Al2SeS [R3m], R3m order with 0% unlike pairs by PBE+D3(BJ) => total energy with respect to the R3m configuration with 33% unlike-atom pairs -0.121 meV/atom